First-principles data

## Cu2HgSnSe3Te [Cm], neutral Se vacancy (site 2 of 2), 32-atom cell, from the pure elements
r2SCAN results
formation energy: 1.46 eV

## hexagonal BaRh2In9 [P6/mmm, No. 191], Pd at the Rh position (Pd_Rh), 1 out of 4
HSE06 results
density of states within about 0.4 eV of the Fermi level: 0.266 states/eV per atom

## orthorhombic Y3MoC3 [Cmcm, No. 63]
r²SCAN+SOC results
density of states within about 0.4 eV of the Fermi level: 0.408 states/eV per atom

## monoclinic NbS2Br2 [C2/m, No. 12], two-dimensional (2D) nanosheet, 3-layer stack
r²SCAN+D3(BJ) results
ionization energy: 5.79 eV

## rhombohedral Sr2SbBr [R-3m, No. 166]
LDA results
calculated band gap: 0.81 eV

## orthorhombic ordered InP0.125As0.75Sb0.125 [Fmm2, No. 42], Al at the In position (Al_In) (next to 2 As, 1 P and 1 Sb), 1 out of 16
HSE06 results
remark: doubtful: it includes the strain energy of another functional's geometry
substitution energy: -0.43 eV

## CaRuSn, (100) film, about 9 Å thick (on the ordered crystal's own axes), with Y for the outermost Ca
HISS results
calculated band gap: 0.00 eV

## trigonal dititanium carbide [P-3m1, No. 164], neutral C vacancy (V_C), periodic cell with 27 atoms
HSE06 results
density of states within about 0.4 eV of the Fermi level: 0.569 states/eV per atom

## (1 1 0)-oriented tetragonal WTiO4 surface [I41md, No. 109], t_film = 7.1 Å
PET-OMAD-S (machine-learned potential) results
surface energy: 1.08 J/m2

## tetragonal Cu2ZnGeTe4 [I-4, No. 82], Si at the Te position (Si_Te), 1 out of 16
PBEsol results
substitution energy: 1.45 eV

## ZrInSn [Cmcm], (001) surface, 4.2 Å film
HSEsol results
remark: doubtful: it includes the strain energy of another functional's geometry
surface energy: 1.20 J/m2

## cation-ordered orthorhombic zinc titanium nitride, vanadium at the Ti position, 1 out of 8
PET-OMat-S (machine-learned potential) results
substitution energy: 1.31 eV

## monoclinic Zr5N5O2 [C2/m, No. 12], neutral N vacancy (V_N) (4-fold site), 36-atom supercell, referenced to the pure elements
PBEsol results
formation energy: 3.31 eV

## (1 0 0)-oriented orthorhombic calcium metaplumbate surface [Pnma, No. 62], t_film = 5.9 Å
r2SCAN results
ionization energy: 6.01 eV

## trigonal Ba2SrAg6 [P-31m, No. 162], neutral Ag vacancy (V_Ag), 27-atom supercell, referenced to the pure elements
r²SCAN+SOC results
remark: doubtful: it includes the strain energy of another functional's geometry
formation energy: 0.65 eV

## rocksalt indium(III) phosphide, Ag at the In position (Ag_In), with 12.5% silver
HSE06 results
density of states within about 0.4 eV of the Fermi level: 0.371 states/eV per atom